| Crystal | Space group | System | Theory | Remark | Result |
|---|---|---|---|---|---|
| Cs2YInI6 | P4/mmm | - | DFT-r2SCAN | - | electronic density of states near the Fermi level (within about 0.2 eV) 0.103 states/eV per atom |
| orthorhombic ordered In₀.₇₅Al₀.₂₅P | Cmmm | - | DFT-HSE06 | - | electronic density of states near the Fermi level (within about 0.2 eV) 0.357 states/eV per atom |
| orthorhombic La₄NiPdN₄ | Cmmm | - | r2SCAN-L | - | electronic density of states near the Fermi level (within about 0.2 eV) 0.168 states/eV per atom |
| rhombohedral Pb₃ZnSTe₃ | R3m | on the lattice of Hg3ZnSTe3 | DFT-r2SCAN | - | electronic density of states near the Fermi level (within about 0.2 eV) 0.140 states/eV per atom |
| monoclinic Ba₂InSbP | P2₁/m | at 0.5 GPa | PBEsol+D3(BJ) | - | electronic density of states near the Fermi level (within about 0.2 eV) 0.459 states/eV per atom |
| tetragonal Cu₂ZnVS₄ | I-42m | on the lattice of Cu2ZnSnS4 | DFT-PBEsol | doubtful: it relaxed to a cell whose proportions differ from the given one's by over 8% | electronic density of states near the Fermi level (within about 0.2 eV) 0.370 states/eV per atom; spin polarisation near the Fermi level 99.94 %; maximum local spin moment 0.994 Bohr magnetons |
| trigonal TiCo₂As₂ | P-3m1 | +1% uniaxial strain along [1-100] | mBEEF | - | electronic density of states near the Fermi level (within about 0.2 eV) 0.680 states/eV per atom |
| cubic Cu₇Ag | Fm-3m | on the lattice of Pd7Ag | LAK | - | electronic density of states near the Fermi level (within about 0.2 eV) 0.334 states/eV per atom |
| orthorhombic Ti₂In | Cmcm | - | rev-vdW-DF2 | - | electronic density of states near the Fermi level (within about 0.2 eV) 1.059 states/eV per atom |
| Cr3Fe5 | Cmmm | +1% biaxial strain in the (001) plane | mBEEF | doubtful | electronic density of states near the Fermi level (within about 0.2 eV) 0.824 states/eV per atom; spin polarisation near the Fermi level -40.44 %; maximum local spin moment 2.396 Bohr magnetons |
| cubic MoMn₃Te₄ | P-43m | - | DFT-r2SCAN | doubtful | electronic density of states near the Fermi level (within about 0.2 eV) 0.676 states/eV per atom; spin polarisation near the Fermi level -99.99 %; maximum local spin moment 4.138 Bohr magnetons |
| CrRh4 | I4/m | -3% biaxial strain in the (001) plane, other dimensions held | DFT-PBEsol | - | electronic density of states near the Fermi level (within about 0.2 eV) 1.131 states/eV per atom; spin polarisation near the Fermi level 4.20 %; maximum local spin moment 0.553 Bohr magnetons; strain energy per atom 49.06 meV per atom; average in-plane stress (tensile positive) -21.19 GPa |